Computed values

Formula	Space group	Functional	Elastic Debye temperature [K]
ordered Ba₀.₅Sr₀.₅PbO₂	Cmmm	GGA-PBEsol	295.0
ordered Mg₀.₂Cd₀.₈Se₀.₄Te₀.₆	R3m	GGA-PBEsol	170.4
Ni5PdSi3	Amm2	MACE-MPA-0 (machine-learned potential)	409.0
Zr₅In₃	Fmmm	GGA-PBEsol	234.5
Ba₃Ag₄Sn₂	C2/m	GGA-PBEsol	142.4
ordered Cd₀.₅Hg₀.₅Ge₀.₅Si₀.₅P₂	I-4	r²SCAN	340.8
MgCdPbHgSe₄	I-4	PET-OMat-S (machine-learned potential)	128.9
Rb₂ZrSb₂	Ibam	PET-OMat-S (machine-learned potential)	116.0
PbCd₂HgSe₄	I-42m	MACE-MPA-0 (machine-learned potential)	103.9
ordered Sc₂SiTe₀.₂₅Se₀.₇₅	R-3m	PET-OMat-S (machine-learned potential)	376.6
Ti₃Ge	Cmcm	LDA	427.7
Pt₅B₂	C2/c	GGA-PBEsol	206.3
Ni₈InAu₃Zn₄	Immm	PET-OMat-S (machine-learned potential)	293.1
PdAu₂In₃Sn	P-1	PET-OMAD-S (machine-learned potential)	157.1
La₅NO₂Se₄	C2/m	SevenNet-0 (machine-learned potential)	257.5
LiAgAlGaS4	I-4	GGA-PBEsol	307.9
BaAl2S4	Cccm	GGA-PBEsol	289.4
Zr₄C₃O	Cmmm	HSE	708.0
CaNb₂Ir₂	I4/mmm	r²SCAN	288.3
BaBePH	P3m1	GGA-PBEsol	422.6
K₄AuCuAs₂	C2/m	GGA-PBEsol	181.2
MoPt₂Ag	P4/mmm	GGA-PBEsol	328.9
Rb2GeClBr3	Immm	optB88-vdW	144.1
Pt₃S₂Se₂Te₂	C2/m	GGA-PBEsol	212.9
K₂MgZrS₄	P2/m	GGA-PBEsol	371.9
Nb₃Hg₂	I4/mmm	r²SCAN	243.2
CuInSbS₄	Imma	PET-OMat-S (machine-learned potential)	278.6
TiV₅W₆	Immm	GGA-PBEsol	296.8
ZrGa2Al	I-4m2	GGA-PBEsol	464.1
CsRbSr2Cl6	Cmmm	PBEsol+D3(BJ)	187.2
AgCuGa2Te2Se2	C2	GGA-PBEsol	221.1
CaPdCuZn	R3m	GGA-PBEsol	266.6